Simulation summary

r2SCAN+rVV10 predicts that Al2Cu3Hf2Ni (space group P3m1) has an electronic DOS in a window of about ±0.2 eV centered on the Fermi energy of 0.370 states/eV per atom. TM predicts that Fe4Pt3Pd2 (space group C2/m) has an electronic DOS in a window of about ±0.2 eV centered on the Fermi energy of 0.725 states/eV per atom, a DOS spin polarization near E_F of -61.50 % and a maximum local spin moment of 3.075 μ_B. DFT-r2SCAN gives CGeSi8(11-20) surface (space group R3m) (5.6 Å film) an electronic DOS in a window of about ±0.2 eV centered on the Fermi energy of 0.239 states/eV per atom. DFT (LDA) predicts that AlGa2Ni2 (space group P-3m1) has an electronic DOS in a window of about ±0.2 eV centered on the Fermi energy of 0.270 states/eV per atom.